DFT results

crystal; symmetry; case; method; remark; result
4H-carborundum; -; Ge_Si-C_Si complex, 4H, q = 0, Cs symmetry; PBEsol at r²SCAN's lattice; -; average C–C bond length over 4 bonds to the defect C 1.656 Å
SiMe3(NMe2) adsorbed on hydroxylated monoclinic HfO2(-111), with 2.3 terminal OH and 2.3 bridging OH per nm²; -; molecular adsorbate, areal density 0.76 nm⁻²; r²SCAN+rVV10; not checked against measurements; E_ads (negative for stable adsorption) -1.25 eV
amorphous In-Ga-Zn oxide (In:Ga:Zn = 1:1:4); -; "In atom (neighbours O at 2.16, 2.18, 2.21, 2.26, 2.35 and 2.39 Å; nearest metal Ga at 3.12 Å; 2.72 Å from the defect) at interstitial H (charge +1; as a hydroxyl; nearest metals Zn at 2.5 Å, Zn at 2.5 Å, In at 2.6 Å, Zn at 2.7 Å and In at 2.7 Å)"; r²SCAN ΔSCF; "not checked against measurements; a learned potential made the glass; includes a lasting rearrangement of the glass; without the cell's charged background, about 0.2 eV higher per unit of positive charge"; In 3d XPS binding energy shift vs. the mean over In atoms in the defect-free film 0.67 eV
amorphous Al2O3 with 7.2 OH per nm²; -; N atom (bonded to 2 H and C, and to Al of the surface) of intact adsorbed aniline, coverage 0.90 per nm²; r²SCAN ΔSCF on r²SCAN+rVV10 geometries; "one small patch, and a learned potential made the glass; the surface is metastable, as it has a lower form"; N 1s binding energy (referenced to the vacuum level of the adsorbate-free surface, calibrated to one measured line) 406.16 eV
bare Ir(111); -; "surface Ir atom (bonded to 9 Ir, and to O of the adsorbate; 0.1 Å above the adsorbate-free surface's top heavy atom) beside intact adsorbed EtCOOH, coverage 0.98 per nm²"; r²SCAN+rVV10; -; "minimum Ir–Ir bond length 2.71 Å; largest bond length d(Ir–Ir) 2.74 Å; Ir–O(ads) bond length 2.13 Å"
gas-phase reaction [Sn(OiPr)4]2 → 2 Sn(OiPr)4; -; -; a collision-limit estimate on ωB97M(2)//PBE0-D3(BJ); not checked against measurements; "log10 of an upper bound on the high-pressure rate constant in s⁻¹ at 200 °C 4.8; log10 of an upper bound on the high-pressure rate constant in s⁻¹ at 300 °C 7.5; log10 of an upper bound on the high-pressure rate constant in s⁻¹ at 400 °C 9.4"
first intermediate in the aqueous cleavage of the P-O bond of PO(OH)2-OSi(OH)3 (a cluster model of phosphosilicate glass) by HF with H3O⁺; -; "3 further explicit waters, etchant at 1 mol/L, its parts already together, associative path; at this point: adduct"; B3LYP-D4/C-PCM; -; "P–O distance to the leaving group 1.638 Å; length of the new P-F bond 1.710 Å; angle between the newly formed bond and the leaving-group bond 178 °"
silicon (111), monolayer chlorine-terminated (one Cl per top Si atom), after 2.6 Cl per nm² are replaced by fluorine; -; 1.15 nm² slab cell; RPBE//r²SCAN+rVV10; r2SCAN+rVV10 missed its lab check on level shifts; shift of the vacuum level from the unmodified surface, relative to the potential deep in the slab 0.21 eV
Q³ α-cristobalite SiO2(101) surface (4.9 SiOH nm⁻²); -; "band of the bend of CH bonded to two C and Hf (the 6th highest in wavenumber of 6 such; 3 modes per cell) at the reacting site after the step O-Hf(C5H5)(NMe2)2* → O-HfH(C5H5)(NMe2)* + MeN=CH2 (earlier: HfCp(NMe2)3 binds at O-H and loses NMe2 as HNMe2), 1.6 nm² per periodic cell"; DFT-PBEsol; "such values missed their lab check in r2SCAN+rVV10; the product may have lower forms"; intensity-weighted band center in the harmonic approximation 798 cm^-1
gaseous Ir(thd); -; name: (2,2,6,6-tetramethyl-3,5-heptanedionato)iridium; binary-encounter-Bethe (BEB) theory on Hartree-Fock orbitals with an ωB97M-V threshold; "not checked against measurements; Hartree-Fock's electronic state may differ from DFT's"; "σ_ion (total, electron impact, 50 eV) 33.9 Å²; σ_ion (total, electron impact, 70 eV) 36.2 Å²; σ_ion (total, electron impact, 100 eV) 35.6 Å²; σ_ion (total, electron impact, 200 eV) 28.6 Å²; σ_ion (total, electron impact, 500 eV) 17.0 Å²; σ_ion (total, electron impact, 1000 eV) 10.4 Å²"
C49 TiSi2; Cmcm; (111) top surface, current in that plane and perpendicular to [10-1], single crystal with fully diffuse surfaces; r²SCAN + a Boltzmann size-effect model; "not checked against measurements; its bulk resistivity comes from a calculation that missed its lab check"; "electrical resistivity as a 5 nm thin film at 295 K 83.1 μΩ cm; electrical resistivity as a 10 nm thin film at 295 K 60.7 μΩ cm; electrical resistivity as a 20 nm thin film at 295 K 48.3 μΩ cm"
Cl⁻ loss from gaseous SnCl2(py) upon electron attachment to leave SnCl(py); -; py: pyridine; r²SCAN-D4//ωB97X-D3(BJ); not checked against measurements; thermodynamic threshold (T = 0 K) 0.45 eV
gaseous TiF3(OMe2); -; name: (dimethyl ether)trifluorotitanium; ωB97M-V//ωB97X-D3(BJ); "not checked against measurements; a ground state's spin is unsure"; electron affinity (adiabatic, anion in loosely held pieces) 0.38 eV
electron-induced loss of a singly charged hydrogen cation from gas-phase GeH2(GeH3) leaving neutral GeH(GeH3) and 2 free electrons; -; -; PBE0-D3(BJ)//ωB97X-D3(BJ); not checked against measurements; thermodynamic threshold (T = 0 K) 16.13 eV
the gas-phase ion-pair formation e⁻ + TeEtCl → TeCl⁻ + C2H5⁺ + e⁻; -; -; r²SCAN-D4//ωB97X-D3(BJ); not checked against measurements; thermodynamic threshold (T = 0 K) 8.02 eV
gas-phase reaction TaF2(OH)3 → TaF(OH)3 + F; -; -; ωB97M-V//PBE0-D3(BJ); -; "bond dissociation enthalpy at 298 K 590.2 kJ mol⁻¹; Δ_rG (298 K, 1 bar) 540 kJ mol⁻¹; Δ_rG (500 K, 1 bar) 506 kJ mol⁻¹; Δ_rG (700 K, 1 bar) 471 kJ mol⁻¹"
the reaction TiCpCl3* + SiI3* → TiCpCl2* + SiClI3* on Si-terminated TiSi(210) (axes b < c < a); -; -; RPBE//rev-vdW-DF2; "an adsorbate has partly split; a lower path, on which other bonds change too, may exist; a much lower path may exist; further bonds break past the saddle"; transition-state energy relative to the separately adsorbed reactants 1.08 eV
beta-trisilicon tetranitride; -; C_Si-B_Si complex, charge +1, spin 1, about Cs symmetry, nucleus: C with 3 N at 1.37 to 1.39 Å, part of the defect, 2.85 Å from the atom with the most spin; DD-PBE0 on HSE06 geometries; -; "isotropic HFCC for ¹³C 0.54 MHz; dipolar part of the ¹³C hyperfine interaction, (A∥ − A_iso)/2 0.65 MHz; Voronoi spin population of the atom 0.003 electrons"
gas-phase dissociative ionization e⁻ + n-C3F7I → CF2ICF2⁺ + CF3 + 2 e⁻; -; parent molecule: heptafluoro-1-iodopropane; B2GP-PLYP-D3(BJ)//ωB97X-D3(BJ); this method's mean absolute error is over its lab check's limit; thermodynamic threshold (T = 0 K) 12.24 eV
CoCl2 on the Si-terminated (111) surface of CoSi2; -; -; rev-vdW-DF2; -; "ΔE_ZPE,ads 0.03 eV; q_ads (Bader) -1.14 e; Δφ on adsorption at 1.12 nm² per adsorbate 0.08 eV; largest harmonic frequency of the adsorbed species 293 cm^-1"
cleavage of the Si–N bond of the silicon nitride cluster model Si(NHSiH3)F2-NHSiH3 by HF in aqueous solution; -; microsolvated by 3 extra waters, 1 mol/L etchant, associative route; ωB97M-V/SMD//B3LYP-D4; this method missed its lab check; "electronic energy of the reactant complex relative to the isolated reactants -20.4 kJ mol⁻¹; E_el(TS1) − E_el(separated reactants) for Si–F bond formation with 2 H transfers -16.4 kJ mol⁻¹; ΔE_elec of the first intermediate (adduct) vs. separated reactants -51.8 kJ mol⁻¹; ΔE(TS2, H transfer) relative to separated reactants -47.1 kJ mol⁻¹; electronic energy of the adduct intermediate IM2 with respect to the separated reactants -79.6 kJ mol⁻¹; E_elec(PC) rel. to isolated reactants -114.1 kJ mol⁻¹"
non-crystalline In–Ga–Zn oxide with [In]:[Ga]:[Zn] = 1:3:6; -; "O atom (neighbours Zn at 1.96 Å (which has 4 O), Zn at 1.97 Å (4 O), Zn at 1.98 Å (4 O), Zn at 2.10 Å (4 O); 2.47 Å from the defect) at interstitial H (charge 0; as H on metal; nearest metals Zn at 1.7 Å, In at 2.3 Å, Zn at 2.5 Å, Ga at 2.6 Å and Ga at 3.2 Å)"; HSE06 on r²SCAN geometries; "a learned potential made the glass; the structure isn't a minimum in HSE06; this form is never the stable one in HSE06"; "s contribution to the local spin moment in the PAW sphere 0.005 electrons; p-orbital spin population in the atom's PAW sphere 0.069 electrons"
chlorine incorporated in place of oxygen in an amorphous oxide of In, Ga and Zn in the atomic ratio 4:1:1; -; O site, original bond lengths 1.96 Å (Zn) and 2.09, 2.14, 2.20 Å (In); DFT-r2SCAN; "a learned potential made the glass; not checked against measurements; one site in one model; the ion has left its site, so it's more like an interstitial near a neutral vacancy; includes a lasting rearrangement of the glass"; (+1/-1) charge transition level below the CBM -1.22 eV
single Mo atom adsorbed on Mo(110) with 7.1 preadsorbed C atoms per nm²; -; slab cell with a surface area of 1.12 nm²; rev-vdW-DF2; "the surface itself rearranges; the layer rearranges into a lower form than its reference; the layer has a lower arrangement that the search missed; the search may have missed a lower arrangement of the layer; may include a further rebuilding of the surface"; nearest-neighbour distance from adsorbate Mo to surface Mo 2.55 Å